crystal & case & theory & remark & reaction energy for infinitely separated reactants and products [eV] \\
\hline
an N dangling bond (backed by two Ga and one Al) near the interface of Si3N4 on the polar faces of Al0.25Ga0.75N & 1.0 Å into the Al0.25Ga0.75N from interface 2, the N face, (000-1), of Al0.25Ga0.75N against Si3N4, total charge 0, reaction: N• + H2 → N-H + H & HSE06 & one path at one site in one model; the dangling bond's spin starts on another atom; the bonds that change differ from those named; the released atom ends up bonded, not free; an end point may not be fully relaxed; not checked against measurements & 0.29 \\